First-principles data

We ran RPBE on Zn3Hg3Se3Te2S (#157) and found that its calculated width of the largest electronic gap close to E_F is 0.327 eV and its calculated energy gap between occupied and unoccupied states is 0.327 eV.
We ran GGA-PBEsol on Ga3PAsSb (#156) and found that its volume per atom is 23.7 Å³ per atom.
When a neutral Va(Th) center (site 1 of 2) in Pd12Th3Hf (#164) (32-atom cell, chemical potentials of the pure elements) is calculated with PET-OMat-S (machine-learned potential), the E_f is 4.47 eV.
When GeSb2Se2Te2 (#160) is calculated with rev-vdW-DF2, the volume per atom is 28.5 Å³ per atom.
We ran GGA-PBEsol on Sb substituting for Si (site 2 of 2) in GeSi2N4 (Cc) (1 in 8) and found that its cell length a is 6.592 Å, its cell parameter along the b axis is 9.486 Å, its c-axis lattice parameter is 5.774 Å, its doped-site bond distance d_avg, averaged over the 4 nearest neighbours is 2.101 Å and its volumetric strain based on volume per atom is 4.850 %.
When Zn6SSe4Te (#156) is calculated with PBE0@PBE, the calculated width of the largest electronic gap close to E_F is 2.013 eV and the calculated energy gap between occupied and unoccupied states is 2.013 eV.
When In substituting for Sn (site 1 of 2) in AuSn2 (Pbca) (1 in 16) is calculated with vdW-DF-cx, the density of states within about 0.4 eV of the Fermi energy is 0.402 states/eV per atom.
We ran WC on a (111) slab of nickel disilicide (NiSi2) (#225) (9.4 Å thin film) and found that its density of states within about 0.2 eV of the Fermi energy is 0.350 states/eV per atom.
When a neutral Va(Ta) center in ordered Ta0.5Nb0.5C (#164) (supercell of 32 atoms) is calculated with GGA-PBEsol, the density of states within about 0.4 eV of the Fermi energy is 0.322 states/eV per atom.
We ran GGA-PBEsol on SnGeSi4N8 (Pm) and found that its cell length a is 7.895 Å, its cell parameter along the b axis is 3.019 Å, its c-axis lattice parameter is 7.924 Å and its β (conventional cell) is 119.9 degrees.
When a (11-20) slab of ordered Cd0.5Hg0.5S (#156) (8.4 Å thin film) is calculated with PBE+D3(BJ), the ionization potential is 6.02 eV.
We ran PBE+D3(BJ) on Bi substituting for Se (site 2 of 4) in WMoSe4 (P-3m1) (12.5% Bi) and found that its cell length a is 3.278 Å, its c-axis lattice parameter is 26.31 Å, its doped-site bond distance d_avg, averaged over the 3 nearest neighbours is 2.957 Å and its volumetric strain based on volume per atom is 3.065 %.
When the (0001) surface of trigonal Te (P3121) (9.9 Å film) is calculated with GGA-PBEsol, the γ_surf is 0.49 J/m^2.
We ran AM05 on RhLi4H4 (#87) and found that its density of states within about 0.4 eV of the Fermi energy is 0.141 states/eV per atom.
We ran GGA-PBEsol on a neutral Zr(Hf) center in a sheet of ordered Hf0.5Zr0.5Se2 (36-atom cell, chemical potentials of the pure elements) and found that its E_f is -0.02 eV.
When the (001) surface of monoclinic HfO2 (P21/c) (7.8 Å film) is calculated with GGA-PBEsol, the γ_surf is 1.61 J/m^2.
We ran PBE+D3(BJ) on the (100) surface of AgLiS (Cmcm) (4.5 Å film) (remark: doubtful: it includes the strain energy of another functional's geometry) and found that its γ_surf is 0.56 J/m^2.
When a neutral Va(S) center in HgPbSTe (#160) (32-atom cell, chemical potentials of the pure elements) is calculated with LDA, the E_f is 1.20 eV.
We ran LDA on MoSnS4 (#8) and found that its density of states within about 0.2 eV of the Fermi energy is 0.337 states/eV per atom.
When a (010) slab of tantalum pentoxide (Ta2O5) (#65) (19.4 Å thin film) is calculated with LDA, the ionization potential is 5.91 eV.
We ran HSE06@PBE on a freestanding sheet of ordered TlCl0.5I0.5 (#38) (2 layers thick) (remark: doubtful) and found that its electron affinity is 2.99 eV.
When a (110)-oriented slab of zinc sulfide (ZnS) (≈10 Å thick, S → Se substitution at the outermost S sites) is calculated with GGA-PBEsol, the mean distance to the closest neighbouring atom is 2.300 Å, the height difference Δz between the highest and lowest atoms is 8.212 Å and the nearest-neighbor distance between a substituted site and the rest of the film is 2.345 Å.
We ran GGA-PBEsol on a (11-20) slab of WSiC2 (#160) (6.2 Å thin film) and found that its electron affinity is 4.53 eV.
We ran r²SCAN on Pt2PdCs2Se4 (#69) and found that its mean Pt–neighbor distance (4 nearest neighbors) is 2.474 Å.